Computed values

Formula  Space group  Method  Result
rhombohedral Na2GaMoO4  R-3m, No. 166  r2SCAN+U  K_0 119 GPa
orthorhombic InAl2TiO6  Pnnm, No. 58  r2SCAN+U  crystallographic density D_x 3.97 g/cc; decomposition energy (negative if stable) 136 meV atom⁻¹